First-principles data

La2Sr (10-11) in P-3m1, #164 (12.4 Å film) was studied in r²SCAN+D4, where its surface energy equals 0.64 J/m2.
Within SCAN+rVV10, a neutral vacancy on the O sublattice (V_O) in cubic TiSrO3 (40-atom cell, from the pure elements) (remark: doubtful: it includes the strain energy of another functional's geometry) is found to have a defect formation energy of 6.25 eV.